MoO2Br2* → MoO2Br* + Br* on Mo(110) precovered with 10.7 NH/nm², surface cell area 1.12 nm²; RPBE//rev-vdW-DF2 (remark: the barrier may be far too high, as the path may not begin at the reactant's lowest pose; the saddle has no imaginary mode on a rigid slab; the layer rearranges into a higher form than its reference, and a lower one may exist); ETS − E(gas-phase reactant) 0.35 eV; transition-state energy relative to that on the clean surface, both referenced to the gas phase 3.41 eV
V_OH defect (one H inside an O vacancy) in a-In-Ga-Zn-O with In:Ga:Zn = 3:1:2, averaged over sites; HSE06 (relaxed in HSE06) (remark: a learned potential made the glass; not checked against measurements; in r2SCAN it would probably ionise first at some sites); lowest saddle-point energy relative to the metal-bound H state for a single hop to a hydroxyl, q = +1 1.26 eV; minimum one-step diffusion barrier for H hopping between metal neighbors in the +1 charge state 1.55 eV